Simulation summary

trigonal Ge₄Te₅ in P3̄m1, #164; r2SCAN; electrical resistivity of a square nanowire 8 nm wide at 300 K (r2SCAN) 87.7 uOhm cm